Computed values

| formula | symmetry | system | functional | result |
|---|---|---|---|---|
| ZnMoN2 | P6_3mc | (10-11) face, top layer Mo, then N and, on the other side, top layer Mo, then Zn | r2SCAN meta-GGA | avg. surface energy γ_s 2.42 J m-2; directionally averaged mean tensile surface stress f 2.6 N/m |
| Sc5Rh4Si10 | P4/mbm | (2 2 1) face, top layer 2 Si, then Sc and, on the other side, top layer ScSi4, then 3 Si | r2SCAN meta-GGA | avg. surface energy γ_s 1.54 J m-2; directionally averaged mean tensile surface stress f 1.1 N/m |
| K3Pt2O4 | Cmcm | (1 1 1) face, top layer K, then O and, on the other side, top layer K, then PtO2 | r2SCAN meta-GGA | avg. surface energy γ_s 0.64 J m-2; directionally averaged mean tensile surface stress f 0.5 N/m |
| Y2ScMgO | P4/mmm | (1 0 0) face, top layer YScO, then YMg and, on the other side, top layer YMg, then YScO | r2SCAN meta-GGA | avg. surface energy γ_s 1.08 J m-2; directionally averaged mean tensile surface stress f 1.4 N/m |
| Cu2HgSnTe3S | Cm | (0 0 1) face, top layer half a layer of Cu, then 2 Te and, on the other side, top layer half a layer of Cu, then Te | r2SCAN+rVV10 | avg. surface energy γ_s 0.43 J m-2; directionally averaged mean tensile surface stress f 0.0 N/m |
| Fe3B2 | P4/mbm | (110) surface, ending in half a plane of B over Fe and, on the other side, ending in half a plane of B over Fe2B2 | r2SCAN meta-GGA | avg. surface energy γ_s 3.00 J m-2; directionally averaged mean tensile surface stress f 3.6 N/m |
| Sr4Ti4O11 | Amm2 | (011) surface, ending in half a plane of O over half a plane of O and Sr2Ti2O2 and, on the other side, ending in half a plane of O over half a plane of O, Sr2Ti2O2, O, 2 O and O | r2SCAN meta-GGA | avg. surface energy γ_s 1.21 J m-2; directionally averaged mean tensile surface stress f 0.5 N/m |
| double perovskite Ba2ZnWO6 | - | (1 0 0) face, top layer ZnWO4, then O and, on the other side, top layer O, then 2 Ba | r2SCAN meta-GGA | avg. surface energy γ_s 1.19 J m-2; occupied surface-state level above the bulk VBM 0.82 eV; directionally averaged mean tensile surface stress f 1.9 N/m |